First-principles data

HSE06 (relaxed in HSE06) run on chlorine-on-oxygen substitutional defect in InGaZnO4 (amorphous, low density, 5.24 g/cm³), on a host O site, original nearest neighbours Zn (2.02 Å), Zn (2.04 Å), In (2.22 Å) and In (2.23 Å) (remark: a learned potential made the glass; not checked against measurements; one site in one model) finished: Fermi level, counted upwards from the conduction band minimum, at which the ion takes two electrons and parts into a neutral O vacancy and a distant ion (charge +1) = 0.57 eV
HSE06 hybrid DFT run on F dopant at the O site of amorphous In-Ga-O with cation ratio In:Ga = 1:1, mean value over the sites (remark: a learned potential made the glass; not checked against measurements; the sites that gave a value needn't be typical) finished: Fermi level, counted upwards from the conduction band minimum, at which the ion takes two electrons and parts into a neutral O vacancy and a distant ion (charge +1) = 0.59 eV
HSE06 (relaxed in HSE06) run on F dopant at the O site of amorphous Ga-Zn-O with cation ratio Ga:Zn = 5:1, mean value over the sites (remark: a learned potential made the glass; not checked against measurements) finished: Fermi level, counted upwards from the conduction band minimum, at which the ion takes two electrons and parts into a neutral O vacancy and a distant ion (charge +1) = -0.11 eV